DFT results

compound, symmetry, system, method, remark, result
CaAs, P6₃/mmc, -, r2SCAN+rVV10, -, V_zz(As) 33.3 ×10²¹ V/m²; quadrupole asymmetry parameter for arsenic 0.00
Pt₃Sn(111) on top of AlPO₄(101̄2) (berlinite type), -, -, r2SCAN+rVV10, this method failed a lab check: a work of adhesion's change between two substrates, "reversible work per unit area to separate the interface into two free surfaces 0.65 J m⁻²; min(W_sep, 2γ_metal) 0.65 J m⁻²; contact angle (CA) 128 degrees"
AsP, R3̄m, -, r2SCAN+rVV10, -, 298 K rms displacement ⟨u_c²⟩^(1/2) of arsenic atoms 0.114 angstrom; rms vibrational amplitude of arsenic in a direction perpendicular to c at 298 K 0.089 angstrom; 298 K rms displacement ⟨u_c²⟩^(1/2) of phosphorus atoms 0.127 angstrom; rms vibrational amplitude of phosphorus in a direction perpendicular to c at 298 K 0.083 angstrom
HfSiSe, P4/nmm, holes, r2SCAN with spin–orbit coupling, "The undoped crystal's own electrons and holes change the coefficient by 10 μV/K or more up to 10²¹ per cm³ at 300 K, up to 10²¹ at 600 K and up to 10²¹ at 900 K, and the second set's often at heavier doping and lower temperature too. Those values, of which some even have their sign reversed, hang on the overlap, and on giving electrons and holes the same relaxation time. r2SCAN can close a real gap. HSE06 gives these bands no gap", peak relaxation-time-normalized power factor at 600 K 0.53 ×10¹⁰ W/(m K² s)